Formula, Symmetry, Functional, Formation energy [eV per atom]
B2 ScCu, Pm-3m, r²SCAN, -0.3
InPuSn2Cl8, P-1, r²SCAN+U, -1.5
Cr2Ti3VP6O24, "P1, #1", r²SCAN+U, -2.7
SnNi2Tm2, "P4/mbm, #127", r²SCAN, -0.6
SnAlNi, "F-43m, #216", r²SCAN, -0.3
Sc2ErCs3Te6, "C2/m, #12", r²SCAN+rVV10, -1.5
Al3Pt4PdLa2, "P-4m2, #115", r²SCAN, -1.1
Sn3Zr5Te, "P63/mcm, #193", r²SCAN, -0.7
In5Au2Mg4, "P2/m, #10", r²SCAN, -0.3
CH2ClHgN5, "P21/c, #14", r²SCAN+rVV10, 0.0
AgBa4I2Br, "P2/m, #10", r²SCAN+rVV10, -1.3
AuCoZr4, "P4/mmm, #123", r²SCAN, -0.3